Calculated properties

Q: What does SCAN give for monoclinic Al2Li2Se3Te [C2]?
A: The energy of mixing from LiAlSe2 and LiAlTe2 in the I-42d structure is 10.93 meV/atom.